Formula; Functional; Remark; Result
single Ag adatom on clean α-Al2O3(0001); transition-state theory on HSE06//r2SCAN+rVV10; "the same calculation in r2SCAN+rVV10 missed its lab check on barriers; the prefactor is assumed, and may be tenfold off; only a scale, as the barrier is under 3 kT"; site-to-site jump frequency per path along the easiest direction at 400 °C 7.4e+11 s⁻¹
one Cu atom adsorbed on the Ti(0001) slab with an applied equibiaxial tensile strain of 1.5%; transition-state theory on PBEsol; "not checked against measurements; only a scale, as the barrier is under 3 kT"; "site-to-site jump frequency per path along the easiest direction at 25 °C 6.7e+11 s⁻¹; site-to-site jump frequency per path along the easiest direction at 100 °C 8.4e+11 s⁻¹; site-to-site jump frequency per path along the easiest direction at 250 °C 1.1e+12 s⁻¹; site-to-site jump frequency per path along the easiest direction at 400 °C 1.2e+12 s⁻¹"